PBE gives Hf2MoCN2 (Imm2) a density of states within about 0.2 eV of the Fermi level of 0.387 states/eV per atom.

PW91+SOC predicts that AuCu2 (P-3m1) has a density of states within about 0.2 eV of the Fermi level of 0.290 states/eV per atom and a mean Fermi velocity of 10.47 10⁵ m/s.

PBE predicts that Mn2B (I4/mcm) has a density of states within about 0.2 eV of the Fermi level of 0.880 states/eV per atom.

PW91 gives MoZrS4 (Cmmm) (at 3 GPa) a density of states within about 0.2 eV of the Fermi level of 0.748 states/eV per atom.

LAK predicts that Ru2Al3 (P6_3/mmc) has a density of states within about 0.2 eV of the Fermi level of 0.451 states/eV per atom.

rev-vdW-DF2 predicts that PtReS4 (P2/m) (in the PtReSe4 lattice) has a density of states within about 0.2 eV of the Fermi level of 0.597 states/eV per atom.

LDA predicts that Ge2C3 (R-3m) has a density of states within about 0.2 eV of the Fermi level of 0.165 states/eV per atom.

r2SCAN gives Si5C3Ge2 (I-4m2) (at a pressure of 3 GPa) a density of states within about 0.2 eV of the Fermi level of 0.151 states/eV per atom.

LDA gives BaSrNb2O6 (Fm-3m) (+0.5% biaxial strain in the (001) plane) a density of states within about 0.2 eV of the Fermi level of 0.241 states/eV per atom, an energy relative to the unstrained cell of 0.901 meV/atom and a mean in-plane stress, positive in tension of 2.141 GPa.

PBEsol predicts that CaZr2Pb2 (P4/nmm) has a density of states within about 0.2 eV of the Fermi level of 1.267 states/eV per atom.

r2SCAN gives NiAs-type MoN (P63/mmc) (+4.5% biaxial strain in the (0001) plane) a density of states within about 0.2 eV of the Fermi level of 0.499 states/eV per atom and a mean Fermi velocity of 6.372 10⁵ m/s.

r2SCAN gives Th2SbN2 (I4/mmm) (-3% biaxial strain parallel to (001), zero out-of-plane strain) a density of states within about 0.2 eV of the Fermi level of 0.181 states/eV per atom, an energy relative to the unstrained cell of 30.92 meV/atom and a mean in-plane stress, positive in tension of -7.681 GPa.

PBE gives Y2TeSe (R-3m) a density of states within about 0.2 eV of the Fermi level of 0.432 states/eV per atom.

PBEsol gives Sn2ScIn (Fm-3m) a density of states within about 0.2 eV of the Fermi level of 1.066 states/eV per atom.

r2SCAN predicts that TiCoSi (P-62m) (-0.5% biaxial strain in the (0001) plane) has a density of states within about 0.2 eV of the Fermi level of 0.624 states/eV per atom, an energy relative to the unstrained cell of 0.643 meV/atom and a mean in-plane stress, positive in tension of -1.720 GPa.

BLYP predicts that CoCuSi4 (R-3m) (biaxially strained by +1.5% in the (0001) plane) has a density of states within about 0.2 eV of the Fermi level of 0.321 states/eV per atom, an energy relative to the unstrained cell of 4.023 meV/atom and a mean in-plane stress, positive in tension of 2.796 GPa.